Calculated properties

AlH3(N(CH3)3)* dissociation to AlH3* and N(CH3)3* on an iridium (111) surface precovered with 6.8 Cl nm⁻², supercell area of 1.03 nm² by harmonic transition-state theory on rev-vdW-DF2 (remark: this method missed its lab check on clean surfaces' barriers; an adsorbed state may be short-lived; it may split as it lands; only an estimate, as no saddle converged; may be too fast, as any rise to the separated fragments isn't counted) -> log10 of the rate constant of the forward reaction in s⁻¹ at 200 °C -5.8, log10 of the rate constant of the forward reaction in s⁻¹ at 300 °C -2.2, log10 of the rate constant of the forward reaction in s⁻¹ at 400 °C 0.3
gas-phase reaction TaMe5 + H2O → TaMe4(OH) + CH4 by PBE0-D3(BJ) (remark: not checked against measurements) -> ΔS_rxn at 298 K and 1 bar -3 J/(mol K)
reaction cyclo[CH2CHCHCHCHCH]* → C6H6* + H* on Mo/Si-terminated tetragonal MoSi2(110) by harmonic transition-state theory on optB88-vdW//rev-vdW-DF2 (remark: the same calculation in rev-vdW-DF2 missed its lab check on barriers) -> log10 of the rate constant of the forward reaction in s⁻¹ at 200 °C 8.2, log10 of the rate constant of the forward reaction in s⁻¹ at 300 °C 9.5, log10 of the rate constant of the forward reaction in s⁻¹ at 400 °C 10.3, base-10 logarithm of the per-site reverse rate constant in s⁻¹ at 300 °C and unit coverages 5.4
ferroelectric Pca2_1 ZrO2(001) film sandwiched between Mo(110) electrodes under short-circuit conditions, 8 cation planes thick, bcc Mo strained to fit the film, abrupt single-domain model, polarization counted from cubic fluorite, with 1/2 N added for each outermost cation at its top interface by TASK on r2SCAN+rVV10 geometries (remark: not checked against measurements; such voltages were far off in lab checks, mostly with the wrong sign) -> built-in bias Vbi (TE minus BE electron barrier, D = 0) -0.27 V
(101)-oriented alpha-cristobalite SiO2 with 4.9 Q3 Si-OH surface sites per nm², band of the torsion of OH bonded to Si (mixed with the bend of MoH bonded to two N and O; the 2nd highest in wavenumber of 3 such; one mode per cell) at the reacting site after the step O-Mo(NMe2)3* → O-MoH(NMe2)2* + MeN=CH2 (earlier: Mo(NMe2)4 binds at O-H and loses NMe2 as HNMe2), 1.6 nm² surface cell by rev-vdW-DF2 (remark: such values missed their lab check in r2SCAN+rVV10; the product may have lower forms) -> harmonic wavenumber 546 1/cm
the gas-phase oxidative addition Ru(cod)(CO)2 + H2O → RuH(cod)(OH)(CO)2, cod: 1,5-cyclooctadiene by transition-state theory with Eckart tunneling on ωB97M-V//ωB97X-D3(BJ) (remark: this method missed its lab check on rates; may be far slower at low pressure) -> log₁₀ of the rate coefficient in cm³ molecule⁻¹ s⁻¹ at 100 °C in the high-pressure limit -24.0, log₁₀ of the rate coefficient in cm³ molecule⁻¹ s⁻¹ at 200 °C in the high-pressure limit -22.0, log₁₀ of the rate coefficient in cm³ molecule⁻¹ s⁻¹ at 300 °C in the high-pressure limit -20.6, log₁₀ of the rate coefficient in cm³ molecule⁻¹ s⁻¹ at 400 °C in the high-pressure limit -19.6
reaction CoCp(CO)2* → Co(cyclo[CCHCHCHCH])(CO)2* + H* on Co/Si-terminated CoSi(100) precovered with 2.6 N(CH3)2 per nm², supercell area of 1.56 nm² by harmonic transition-state theory on RPBE//rev-vdW-DF2 (remark: may be too fast, as any rise to the separated fragments isn't counted) -> log10 of the unblocked reaction probability per gas-surface encounter at 300 °C (no blocking by the layer) -11.8
Au (gold) (Fm-3m), indium on a gold site at a coherent twin boundary (CTB) on (111) by RPBE on rescaled r2SCAN geometries (VASP) (remark: not checked against measurements) -> E_seg at the site nearest the fault plane, negative for binding -0.035 eV